Cs2 Nb1 O6 Sb1 [Fm-3m, no. 225]
functional: PBEsol
direction-averaged optical dielectric constant: 5.925
directionally averaged long-wavelength refractive index: 2.434
n_e − n_o: 0.000